Compound	Case	Functional	Remark	Harmonic wavenumber (intensity-weighted mean) [cm-1]	Anharmonic wavenumber (Morse estimate) [cm-1]	Harmonic wavenumber with D in place of H [cm-1]
alpha-cristobalite SiO₂ (101) surface carrying 4.9 × 10¹⁴ single silanols/cm²	band of the O-H stretch of OH bonded to Si (2 modes per cell) at the reacting site after the step Hf-O-H* + HfCl4 → Hf-O-HfCl3* + HCl (earlier: HfCl4 binds at O-H and loses Cl as HCl, then H2O replaces the grafted group's Cl with OH, releasing HCl (three times)), 1.6 nm² surface cell	r2SCAN+rVV10	such values missed their lab check in r2SCAN+rVV10; the product may have lower forms	3795	3606	2764